{"compound": "NbWS2Se2", "system": "sheet, +4.5% biaxial strain in its plane", "method": "revPBE", "remark": "doubtful", "E_vac − E_F [eV]": 5.70}